Calculated properties

We ran r²SCAN on cubic ScPt$_{3}$H in Pm$\bar{3}$m and found that its theoretical VBM–CBM gap is 0.0 eV.
When ZnBe13S15 in P3m1 is calculated with HSE, the theoretical VBM–CBM gap is 1.4 eV.
We ran G0W0 with spin-orbit coupling on rhombohedral Ga$_{5}$AsTe$_{4}$ in R3m and found that its theoretical VBM–CBM gap is 0.9 eV.
When LiCu5AgBe3 in P4mm is calculated with r²SCAN, the theoretical VBM–CBM gap is 0.0 eV.
We ran HSE on orthorhombic ZrSn$_{2}$O$_{6}$ in Cmmm and found that its theoretical VBM–CBM gap is 3.6 eV.
When rhombohedral Au$_{6}$Sn$_{7}$Si$_{3}$P$_{12}$ in R3 is calculated with r2SCAN+rVV10, the theoretical VBM–CBM gap is 0.4 eV.
When triclinic KAg$_{3}$Sn$_{4}$Ge$_{3}$Si$_{3}$As$_{12}$ in P1 is calculated with r2SCAN+rVV10, the theoretical VBM–CBM gap is 0.2 eV.
We ran HSE on CuAlTe2 in I-42d and found that its theoretical VBM–CBM gap is 2.3 eV. Experimentally, it has a band gap of 2.06 eV (chalcopyrite, 300 K).
We ran HSE on orthorhombic sodium selenate in Fddd and found that its theoretical VBM–CBM gap is 5.7 eV.
We ran HSE on tetragonal In$_{2}$SnSe in I$\bar{4}$2d and found that its theoretical VBM–CBM gap is 0.0 eV.
When tetragonal Ag$_{2}$BeGeSe$_{4}$ in I$\bar{4}$ is calculated with DD-RSH-CAM with spin-orbit coupling, the theoretical VBM–CBM gap is 2.0 eV.
We ran r²SCAN on Nb4Ga2C in Fd-3m and found that its theoretical VBM–CBM gap is 0.0 eV.
We ran r2SCAN+rVV10 on hexagonal ordered W$_{0.5}$Mo$_{0.5}$Te$_{2}$ in P$\bar{6}$m2 and found that its theoretical VBM–CBM gap is 0.9 eV.
When cubic HfNi$_{2}$Zn in Fm$\bar{3}$m is calculated with r²SCAN, the theoretical VBM–CBM gap is 0.0 eV.
We ran HSE on chalcopyrite manganese germanium diarsenide and found that its theoretical VBM–CBM gap is 1.6 eV.
When NiPtO3 in R3c is calculated with HSE, the theoretical VBM–CBM gap is 2.6 eV.